{"compound": "Cr_i in amorphous Si3N4", "system": "charge 0, mean over cells", "method": "DD-PBE0 on r2SCAN geometries", "remark": "not checked against measurements; a learned potential made the glass; the guest binds to a flaw of the glass in some cells; the glass settles at the lowest site, which raises the barrier; a lower path may be missing", "migration barrier over 10 Å from the lowest-energy site [eV]": 3.94}